Within r²SCAN, hexagonal intermetallic Y3Mg3Ir2Cu (P-62m, #189) is found to have a wavelength (dip in reflectance) of 460 nm and a reflectance (dip in reflectance) of 55 %.

Within r²SCAN, ScTaRh2 (P4/mmm) is found to have a wavelength (dip in reflectance) of 390 nm and a reflectance (dip in reflectance) of 42 %.

Within r²SCAN, cubic intermetallic Sr3Ru4Sn4 (I-43m, #217) is found to have a wavelength (dip in reflectance) of 570 nm and a reflectance (dip in reflectance) of 39 %.

L21 Pd2ZrIn was studied in r²SCAN, where its wavelength (dip in reflectance) equals 440 nm and its reflectance (dip in reflectance) equals 36 %.

NbSiP (I4/mmm) was studied in r²SCAN, where its wavelength (dip in reflectance) equals 460 nm and its reflectance (dip in reflectance) equals 42 %.

orthorhombic intermetallic HfPtAu2 (Pmmn, #59) was studied in r²SCAN, where its wavelength (dip in reflectance) equals 740 nm and its reflectance (dip in reflectance) equals 41 %.

Within r2SCAN+rVV10, Y4PtTeSe2 (P2/m) is found to have a wavelength (dip in reflectance) of 430 nm and a reflectance (dip in reflectance) of 24 %.

hexagonal intermetallic ZrIrSn (P-62c, #190) was studied in r²SCAN, where its wavelength (dip in reflectance) equals 440 nm and its reflectance (dip in reflectance) equals 46 %.

tetragonal intermetallic Th2CuAuAl6 (P4mm, #99) was studied in r²SCAN, where its wavelength (dip in reflectance) equals 540 nm and its reflectance (dip in reflectance) equals 55 %.

antiperovskite Co3CuN was studied in r²SCAN, where its wavelength (dip in reflectance) equals 400 nm and its reflectance (dip in reflectance) equals 37 %.

Within r²SCAN, Ca2Co (I4/mmm) is found to have a wavelength (dip in reflectance) of 550 nm and a reflectance (dip in reflectance) of 47 %.

Within r²SCAN, CaPt2In (P63/mmc) is found to have a wavelength (dip in reflectance) of 560 nm and a reflectance (dip in reflectance) of 49 %.

tetragonal BaMg4Ge2 (barium magnesium germanide) (P4_2/mnm, #136) was studied in r²SCAN, where its wavelength (dip in reflectance) equals 440 nm and its reflectance (dip in reflectance) equals 54 %.

Within r²SCAN, tetragonal intermetallic Mg2AuSn (P4/mmm, #123) is found to have a wavelength (dip in reflectance) of 500 nm and a reflectance (dip in reflectance) of 67 %.

Within r²SCAN, cubic intermetallic ZrAu2Zn (Fm-3m, #225) is found to have a wavelength (dip in reflectance) of 580 nm and a reflectance (dip in reflectance) of 44 %.

CrB-type SrGe was studied in r²SCAN, where its wavelength (dip in reflectance) equals 470 nm and its reflectance (dip in reflectance) equals 40 %.

Within r²SCAN, orthorhombic intermetallic Y2Ni2Ag3 (Cmmm, #65) is found to have a wavelength (dip in reflectance) of 550 nm and a reflectance (dip in reflectance) of 52 %.

orthorhombic intermetallic CoRh2Al8 (Immm, #71) was studied in r²SCAN, where its wavelength (dip in reflectance) equals 550 nm and its reflectance (dip in reflectance) equals 46 %.

orthorhombic intermetallic BaSrZn10 (Pmmm, #47) was studied in r²SCAN, where its wavelength (dip in reflectance) equals 720 nm and its reflectance (dip in reflectance) equals 61 %.

Within r²SCAN, tetragonal Sr2YRh4Sb3 (strontium yttrium rhodium antimonide) (P-4m2, #115) is found to have a wavelength (dip in reflectance) of 480 nm and a reflectance (dip in reflectance) of 41 %.

Within r²SCAN, Na2Au3TlAs2 (R-3m) is found to have a wavelength (dip in reflectance) of 520 nm and a reflectance (dip in reflectance) of 42 %.

Within r²SCAN, Ba2AlGe2 (Ibam) is found to have a wavelength (dip in reflectance) of 420 nm and a reflectance (dip in reflectance) of 36 %.

Within r²SCAN, Y5SeS5 (C2/m) is found to have a wavelength (dip in reflectance) of 510 nm and a reflectance (dip in reflectance) of 4 %.

rhombohedral Y2N (yttrium nitride) (R-3m, #166) was studied in r2SCAN+rVV10, where its wavelength (dip in reflectance) equals 450 nm and its reflectance (dip in reflectance) equals 22 %.

orthorhombic intermetallic LaHfRh2 (Cmcm, #63) was studied in r²SCAN, where its wavelength (dip in reflectance) equals 470 nm and its reflectance (dip in reflectance) equals 43 %.

Cs3Ag2CaBr9 (P-3m1) was studied in r2SCAN+rVV10, where its wavelength (dip in reflectance) equals 520 nm and its reflectance (dip in reflectance) equals 0.0 %.

Within r²SCAN, orthorhombic intermetallic BaSrAg2 (Amm2, #38) is found to have a wavelength (dip in reflectance) of 540 nm and a reflectance (dip in reflectance) of 49 %.

Within r²SCAN, hexagonal intermetallic Y2Cu3Al (P6_3/mmc, #194) is found to have a wavelength (dip in reflectance) of 530 nm and a reflectance (dip in reflectance) of 56 %.

Li2AgAl2 (R-3m) was studied in r²SCAN, where its wavelength (dip in reflectance) equals 420 nm and its reflectance (dip in reflectance) equals 53 %.

Within r²SCAN, tetragonal intermetallic BaAu2Sn2 (I4/mmm, #139) is found to have a wavelength (dip in reflectance) of 460 nm and a reflectance (dip in reflectance) of 44 %.

tetragonal intermetallic Sc5CuAg4 (P4/mmm, #123) was studied in r²SCAN, where its wavelength (dip in reflectance) equals 520 nm and its reflectance (dip in reflectance) equals 32 %.

Within r²SCAN, hexagonal Pa2ScB6C3 (P6/mmm, #191) is found to have a wavelength (dip in reflectance) of 430 nm and a reflectance (dip in reflectance) of 39 %.